Simulation summary

α-cristobalite SiO2(101) with 4.9 F per nm², etch step (*O)SiF3 + H2O(g) → *OH + SiF3(OH)(g) (H2O breaking the last Si-O back bond; once the site has reacted with 2 HF), 1.63 nm² cell; r2SCAN+rVV10; interatomic distance between the newly bonded O and H atoms in the product: 0.96 angstrom